DFT results

r2SCAN meta-GGA predicts that famatinite AlGa3As4 (+0.5% biaxial strain in the (100) plane) has a lowest optical phonon at the zone centre (negative if imaginary) of 84.62 cm⁻¹. PET-MAD-S 1.6 (machine-learned potential) predicts that Al6AsSb5 (Cm, #8) has a lowest optical phonon at the zone centre (negative if imaginary) of 48.72 cm⁻¹.